Simulation summary

Ba2CuO3 in C2/m; PBEsol+DMFT; maximum dynamically screened moment of a d shell in the paramagnetic state: 0.052 μB; largest instantaneous d-shell magnetic moment: 0.682 μB; mass enhancement m*/m: 1.181
Nb1 S4 W1 in P1, neutral hydrogen interstitial, 36-atom simulation cell; HSE12s; DOS within ~0.4 eV of EF: 0.289 states/eV per atom
CaNi4Ga6 in P-6m2; r2SCAN; mean atomic volume: 14.7 Å³/atom
Pb4 S3 Te1 in Pm, neutral tellurium self-interstitial, vs. pure elements, 32 atoms/cell; rVV10; formation energy E_f: 1.78 eV
BaYZn2Ge2 in P63/mmc; SG4; DOS within ~0.4 eV of EF: 0.521 states/eV per atom
Cu5 La4 Y1 in P4/mmm, potassium on the lanthanum site (14-fold site), x_K = 12.5%; r²SCAN+rVV10; DOS within ~0.4 eV of EF: 0.831 states/eV per atom
Pt3 Se4 Te2, neutral tellurium-site vacancy (site 2 of 2) in a sheet, vs. pure elements, 27 atoms/cell; PET-OMat-S (machine-learned potential); formation energy E_f: 1.77 eV
Ge1 Hf1 in Fm-3m, (001) facet, thickness t = 16.1 Å; WC (remark: doubtful: it includes the strain energy of another functional's geometry); specific surface energy: 1.07 J m⁻²
Ni3 Pt2 in I4/mmm; HSE06 (remark: doubtful: it includes the strain energy of another functional's geometry); formation enthalpy: -0.17 eV/atom
Mg7 Sb1 in P-6m2, neutral magnesium-site vacancy (site 3 of 3), 48-atom simulation cell; vdW-DF-cx (remark: doubtful); DOS within ~0.4 eV of EF: 0.429 states/eV per atom
Cu2 Ge2 Np1 in I4/mmm, nickel on the copper site, 1 of 10 replaced; LDA (remark: doubtful: it includes the strain energy of another functional's geometry); ΔE_sub: -0.53 eV
Al1 Hf1 Nb1 O6 in P42nm, (100) facet, thickness t = 7.0 Å; rMS-RPBEl; electron affinity χ: 4.57 eV